Calculated properties

Task: estimate the r2SCAN result for triclinic Cu$_3$AgGe$_2$S$_4$Te$_2$ (P1).
Answer: m$_e$* 0.12 m0

Q: What does LDA give for monoclinic Mg$_4$ZnCdO$_6$ (magnesium zinc cadmium oxide) (C2/m)?
A: The m$_e$* is 0.29 m0.

Task: estimate the LDA result for tetragonal CsRb$_3$Na$_4$Se$_2$Te$_2$ (I4mm).
Answer: m$_e$* 0.21 m0

Task: estimate the PBEsol result for Mg2Cd2ZnTe5 (I-4m2).
Answer: m$_e$* 0.11 m0

Q: What does r²SCAN+D3(BJ) give for CuAgTe₄O₁₀ (P-1, #2)?
A: The m$_e$* is 1.04 m0.

Task: estimate the r²SCAN+D4 result for rhombohedral NaSr$_2$O$_6$I (R-3).
Answer: m$_e$* 0.60 m0

Q: What does r2SCAN give for tetragonal Mg$_2$SnSiN$_4$ (I-42m)?
A: The m$_e$* is 0.25 m0.

Task: estimate the SOGGA result for monoclinic Cs$_2$Pb$_2$Br$_3$Cl$_3$ (Cm).
Answer: m$_e$* 0.63 m0

Task: estimate the PBEsol+D3(BJ) result for monoclinic ordered Al$_{0.5}$In$_{0.5}$Se$_2$ (C2/m) (remark: doubtful).
Answer: m$_e$* 0.15 m0

Task: estimate the N12 result for orthorhombic ordered Ga$_{0.2}$Al$_{0.8}$As (Imm2) (remark: doubtful).
Answer: m$_e$* 0.33 m0

Q: What does r²SCAN+D3(BJ) give for RaP2O6 (P-31m)?
A: The m$_e$* is 0.51 m0.

Q: What does rVV10 give for hexagonal LuHBrI (P6$_3$mc)?
A: The m$_e$* is 0.68 m0.

Q: What does r²SCAN+D3(BJ) give for monoclinic BiAs$_3$S$_6$ (P2$_1$/m)?
A: The m$_e$* is 0.45 m0.

Task: estimate the PBEsol result for tetragonal BaPb$_2$SnTe$_4$ (barium lead tin telluride) (P4/mmm).
Answer: m$_e$* 0.13 m0

Q: What does r2SCAN give for orthorhombic Al$_2$Ga$_2$P$_2$AsSb (Pmm2)?
A: The m$_e$* is 0.18 m0.

Task: estimate the r2SCAN result for trigonal SbGaSO$_6$ (P312).
Answer: m$_e$* 0.63 m0

Task: estimate the TASK result for rhombohedral BaSrPCl (R3m).
Answer: m$_e$* 0.51 m0

Task: estimate the r²SCAN+SOC result for Cd2GeSiAs4 (I-4).
Answer: m$_e$* 0.05 m0

Q: What does SOGGA give for orthorhombic LuTaO$_4$ (lutetium tantalum oxide) (Cmc2$_1$)?
A: The m$_e$* is 1.72 m0.

Task: estimate the vdW-DF3-opt1 result for monoclinic ScAgS$_2$ (scandium silver sulfide) (C2).
Answer: m$_e$* 0.83 m0

Task: estimate the PBEsol result for monoclinic ZnHgWO$_4$ (zinc mercury tungsten oxide) (Cc).
Answer: m$_e$* 0.65 m0

Task: estimate the AM05 result for rhombohedral ZrGe$_5$N$_8$ (R-3m).
Answer: m$_e$* 0.19 m0

Q: What does AM05 give for SnCd3Te4 (I-42m)?
A: The m$_e$* is 0.25 m0.

Task: estimate the HSE06 result for Sr4SbAs3H4 (Cm).
Answer: m$_e$* 0.44 m0